crystal	symmetry	case	functional	result	lab value
Hg2Ta2O7	Imma	-	HSE	theoretical least direct gap 2.01 eV; theoretical band gap with spin-orbit coupling 1.98 eV	Hg2Ta2O7 (Fd-3m): band gap = 1.8 eV
thorium monosilicide	Cmcm	(001) surface	r2SCAN+rVV10	work function 2.96 eV	-